Calculated properties

According to r2SCAN, the theta-CuGa₂(001) surface [P4/mmm, No. 123] has a surface energy of 1.14 J/m2.